First-principles data

At the r²SCAN+rVV10 level, the reaction NH3(g) + CH3* → NH2* + CH4(g) (exchange with a surface group; the molecule's H atom bonds to the surface group's C atom, and the rest of the molecule stays on the surface) at a surface Ga atom on otherwise clean GaN(10-10) (a neighbouring N bears H, 1.32 nm² cell) (remark: the saddle covers only a later part of the step) shows a q$_{Bader}$ of the reacting Ga atom at the TS of 1.70 e, a q$_{Bader}$ of the reacting C atom at the TS of -0.44 e, a q$_{Bader}$ of the reacting N atom at the TS of -1.25 e and a q$_{Bader}$ of the reacting H atom at the TS of 0.37 e.
At the r²SCAN+rVV10 level, the etch step HF(g) → F (on 1 Ga) + H (on 1 Sb) (HF splitting its H-F bond, starting over Ga and Sb) on bare GaSb(110) (1.58 nm² cell) (remark: charges from the smooth valence density) shows a q$_{Bader}$(reacting Ga) at the TS of 0.34 e, a q$_{Bader}$(reacting Sb) at the TS of -0.25 e, a q$_{Bader}$(reacting F) at the TS of -0.73 e and a q$_{Bader}$(reacting H) at the TS of 0.20 e.